Calculations on orthorhombic Ga2AlB2N5 [#44] with rVV10 yield a transverse sound velocity v_t of the polycrystalline aggregate of 5.502 km/s and a Debye characteristic temperature from elastic data of 869.5 K.

Calculations on tetragonal La6MnZnN2 [#139] (under biaxial strain of +2.4% in the (110) plane, other dimensions fixed) with HSE yield a net magnetization of 0.20 μB/atom.

Calculations on tetragonal YMnFeSi2 [#119] with PBEsol+SOC yield a density of states within about 0.4 eV of the Fermi energy of 0.650 states/eV per atom, a largest local spin magnetic moment μ_spin of 2.107 μB and a largest orbital moment magnitude on any atom of 0.035 μB.

With MACE-MPA-0 (machine-learned potential), we obtain for monoclinic K2Cd2OSe2 [#12] a Hill-averaged shear modulus G_H of 11.64 GPa, a polycrystalline Young's modulus (Hill) of 29.70 GPa, a frequency of the highest optical mode at Γ in the computed cell of 512.4 1/cm, a Poisson's ratio (Voigt–Reuss–Hill average) of 0.276, a v_L (polycrystal) of 2.980 km/s and a transverse sound velocity v_t of the polycrystalline aggregate of 1.659 km/s.

With rSCAN, we obtain for tetragonal ordered InP0.25As0.5Sb0.25 [#82] (remark: doubtful: it includes the strain energy of another functional's geometry) an E_form of -0.33 eV atom⁻¹.

Calculations on SrZn2Ga3 [P6/mmm] with HSE (remark: doubtful: it includes the strain energy of another functional's geometry) yield an E_form of -0.24 eV atom⁻¹.

Calculations on tetragonal ordered Mg0.5Zn0.5Cl2 [#82] with GGA-PBEsol yield a mean clamped-ion dielectric constant of 2.645, a polarization-averaged long-wavelength refractive index of 1.626 and a double refraction (n_e − n_o) of 0.018.

Calculations on tetragonal Sr2IrH5 [#107] (under uniaxial strain of +3.6% in the [001] direction, other dimensions fixed) with GW (G0W0 from HSE06) yield a calculated band-gap energy of 1.96 eV.

With r²SCAN, we obtain for orthorhombic ordered Mg0.4Cd0.6S [#44] ((100) in-plane biaxial strain of +2%) a lattice constant a of 4.020 angstrom, a unit-cell parameter b of 20.89 angstrom, a lattice constant c of 5.901 angstrom, a ρ of 3.661 g/cm^3, a mean nearest-neighbour (NN) spacing of 2.506 angstrom and a minimum first-shell coordination distance d_min of Cd of 2.553 angstrom.

With revTPSS, we obtain for tetragonal TaGeP [#129] a calculated band-gap energy of 0.00 eV.

With HSE06+D3(BJ), we obtain for rhombohedral TiTeHBr [#160] a calculated minimum direct energy gap of 2.122 eV and a harmonic average of the effective mass of holes over crystal directions of 0.738 m_0.

Calculations on Cu2InGaO4 [C2/m] with HSE yield a calculated minimum direct energy gap of 2.157 eV.

With r²SCAN, we obtain for rhombohedral In4N2PAs [#160] a ρ of 5.883 g/cm^3, a mean nearest-neighbour (NN) spacing of 2.285 angstrom, a lattice constant a of 3.862 angstrom, a lattice constant c of 38.89 angstrom and an average In-site bond length (first coordination sphere) of 2.270 angstrom.

Calculations on GaIn3N3As [P3m1] with HSE (remark: without LO-TO splitting) yield a highest phonon wavenumber at q = 0 (without LO–TO splitting) of 615 1/cm.

Calculations on tetragonal LuScNb2O8 [#119] with DFT-LDA yield an E_form of -3.33 eV atom⁻¹.

Calculations on tetragonal beryllium selenide [#136] with QSGW yield a calculated band-gap energy of 4.42 eV. When BeSe (F-43m) is measured, the band gap is 4.2 eV.

With vdW-DF-C09, we obtain for Rb2TeCl2Br4 [I4/m] (remark: without LO-TO splitting) a highest phonon wavenumber at q = 0 (without LO–TO splitting) of 265 1/cm.

With SevenNet-0 (machine-learned potential), we obtain for orthorhombic Pt5IrGe2Si [#38] (remark: doubtful: it relaxed to a cell whose proportions differ from the given one's by over 8%) an E_form of -0.43 eV atom⁻¹.

With GGA-PBEsol, we obtain for rhombohedral ZnRhF6 [#148] ((0001) in-plane biaxial strain of +1.6%) a net magnetization of 0.12 μB/atom.

With HSE, we obtain for trigonal RbCdInBr6 [#149] a cell volume per atom of 37.6 Å³/atom.

Calculations on trigonal Sn2PtS3Se3 [#156] (+2.4% [0001] uniaxial strain) with r2SCAN+D3(BJ) yield a lattice constant a of 3.695 angstrom, a lattice constant c of 17.86 angstrom, a ρ of 6.020 g/cm^3, a mean nearest-neighbour (NN) spacing of 2.562 angstrom, a minimum first-shell coordination distance d_min of S of 2.436 angstrom and a distance from sulfur to the furthest atom in its first coordination sphere of 2.585 angstrom.

Calculations on tetragonal Ir3In [#139] with GGA-PBEsol yield a calculated band-gap energy of 0.00 eV.

With optB88-vdW, we obtain for L12 Pt3Ag (-1% [110] uniaxial strain) (remark: doubtful) a density of states within about 0.2 eV of the Fermi energy of 0.973 states/eV per atom.

With HSE, we obtain for tetragonal K2TeBr4 [#139] a calculated band-gap energy of 2.63 eV.